Calculated properties

Within DFT-PBE, Rb2LuCl5 (space group C2/m) is found to have a calculated E_gap of 5.12 eV. Within DD-RSH-CAM with spin-orbit coupling, Cl3K2Tl (space group Cmmm, No. 65) is found to have a calculated E_gap of 5.78 eV. Within DFT-r2SCAN, MnPtY (space group P63/mmc, No. 194) is found to have a calculated E_gap of 0.00 eV. Within GW (G₀W₀@r2SCAN), BaBeO4Si (space group P63, No. 173) (start: r²SCAN) is found to have a calculated E_gap of 7.46 eV. Li4PrSb3Zn (space group R3m, No. 160) was studied in r2SCAN+rVV10 (remark: 4f levels left out), where its calculated E_gap equals 0.37 eV. Within DFT-HSE06, Ta2O2Cl5 (space group C2/m) is found to have a calculated E_gap of 1.94 eV. BiF6K (space group P312, No. 149) was studied in PBE0, where its calculated E_gap equals 6.63 eV. F4HgRb2 (space group Amm2, No. 38) was studied in DFT-HSE06, where its calculated E_gap equals 4.05 eV. Cs2K2V3F10 (space group C2/m) was studied in r2SCAN+U, where its calculated E_gap equals 2.73 eV. AlB2LuO6 (space group C2/c, No. 15) was studied in DD-RSH-CAM with spin-orbit coupling, where its calculated E_gap equals 9.93 eV. Within evGW0, CaC2 (space group C2/m) is found to have a calculated E_gap of 5.09 eV. Within DFT-HSE06, CsSe3SnTl (space group Cmc21, No. 36) is found to have a calculated E_gap of 0.80 eV. WSi2N4 (space group P63/mmc) was studied in DFT-HSE06, where its calculated E_gap equals 2.58 eV. K2NiP2 (space group Cmcm, No. 63) was studied in DFT-HSE06, where its calculated E_gap equals 1.86 eV. BF4K (space group P3121, No. 152) was studied in DFT-r2SCAN, where its calculated E_gap equals 8.72 eV. Within DFT-HSE06, Ca5SiSb2 (space group P-3m1) is found to have a calculated E_gap of 0.87 eV. Within DFT-r2SCAN, GdLiSi (space group P-62m, No. 189) is found to have a calculated E_gap of 0.00 eV. Ca2HfTiO6 (space group R3) was studied in DFT-r2SCAN, where its calculated E_gap equals 4.32 eV. AsBeNa (space group F-43m, No. 216) was studied in HSEsol, where its calculated E_gap equals 2.26 eV. Within DFT-HSE06, SrCaSn (space group F-43m) is found to have a calculated E_gap of 1.04 eV. Within r2SCAN+U, La2Be2MnO7 (space group P21212) is found to have a calculated E_gap of 1.21 eV. Within r2SCAN+rVV10, CdGeNa2Se4 (space group I-4, No. 82) is found to have a calculated E_gap of 2.02 eV. Within DFT-HSE06, AgBa2NbO6 (space group I4/m, No. 87) is found to have a calculated E_gap of 0.62 eV. Au2CsTaTe4 (space group P2, No. 3) was studied in DFT-HSE06, where its calculated E_gap equals 1.25 eV.